Formula & Symmetry & System & Functional & Remark & Result \\
\hline
RbKC2 & Pnma & (010) face, 11.4 Å film & DFT-PBEsol & - & conduction band minimum below the vacuum level 0.8 eV \\
Ti2Nb3CN4 & P-6m2 & - & DFT-r2SCAN & - & lattice parameter a 2.958 Å; lattice constant c 14.00 Å \\
Ba4HfSnRu2O12 & R-3m & - & MACE-MPA-0 (machine-learned potential) & - & volume 15 Å³/atom \\
CaPd4Ga6 & P-6m2 & - & DFT (LDA) & - & E_form -0.6 eV atom⁻¹ \\
SnGe2 & I-4m2 & substitutional Al impurity at the Ge site (next to 4 Sn), 1 in 20 & DFT-r2SCAN & - & density of states N(E) averaged over approximately EF ± 0.4 eV 0.148 states/eV per atom \\
Sr2AgCu3P4 & C222 & Mn substituting for Cu (5-fold site), 1 in 9 & BEEF-vdW & - & substitution energy -0.8 eV \\
La8AgSn2 & C2/m & (010) face, 8.0 Å film & DFT-PBEsol & - & surface energy γ 0.8 J/m² \\
Na3CrSiCO7 & P21/m & - & BEEF-vdW & - & magnetization M 0.2 μB/atom \\
TaSi2 & P3112 & substitutional Fe impurity at the Ta site, 1 in 9 & DFT-PBEsol & - & density of states N(E) averaged over approximately EF ± 0.4 eV 0.321 states/eV per atom \\
Pd7Cu4Ga & P-3m1 & - & DFT-r2SCAN & - & lattice parameter a 4.268 Å; lattice constant c 10.44 Å; D_calc 10.78 g cm⁻³; ⟨dNN⟩ 2.510 Å; minimum interatomic distance 2.453 Å \\
InAlSb2 & R3m & substitutional Cd impurity at the In site, under -1% of biaxial strain in the (0001) plane ({111} on the underlying cubic axes), 1 in 7 & DFT-PBEsol & doubtful & substitution energy 0.4 eV \\
Sc2RuBi & P4/mmm & - & DFT-PBEsol & - & lowest ω_opt(Γ) (< 0 if imaginary) 57.54 cm⁻¹ \\
TaWS4 & Pmmn & sheet, 1 layer & rVV10 & - & density of states N(E) averaged over approximately EF ± 0.2 eV 0.430 states/eV per atom \\
In8PAs3Sb4 & Pmm2 & - & DFT-HSE06 & - & computed widest band gap in the vicinity of the Fermi level 0.256 eV; computed E_gap (HOMO-LUMO) 0.256 eV \\
Ge5Si & P31m & substitutional As impurity at the Si site, 25% As & DFT-HSE06 & - & computed widest band gap in the vicinity of the Fermi level 0.229 eV; computed E_gap (HOMO-LUMO) 0.000 eV \\
Ag7Al3 & Pm & substitutional Au impurity at the Ag site (site 3 of 7), 1 in 28 & DFT-r2SCAN & - & lattice parameter a 4.041 Å; lattice parameter b 4.063 Å; lattice constant c 10.33 Å; doped-site bond distance d_avg, averaged over the 12 nearest neighbours 2.885 Å; relative change in volume per atom 0.000 % \\